First-principles data

Crystal & Symmetry & Case & Theory & Remark & Result \\
\hline
V2Ti2O7 & Fd-3m & - & HSE12s & - & highest spin magnetic moment among all atomic sites 1.930 μB \\
Cs3RbIr2Cl2Br10 & Pmm2 & at 4 gigapascals & LDA & doubtful: the smearing may have much effect on the result & highest spin magnetic moment among all atomic sites 0.001 μB \\
NdPd2Sn2 & I4/mmm & -3% uniaxial strain along [100] & PBEsol & - & highest spin magnetic moment among all atomic sites 3.182 μB; strain energy per atom 1.776 meV/atom; uniaxial stress σ (positive in tension) -1.080 GPa \\
NdPt2Zn3 & P6/mmm & - & PBEsol+SOC & - & highest spin magnetic moment among all atomic sites 3.012 μB; magnitude of the largest atomic orbital magnetic moment 1.987 μB \\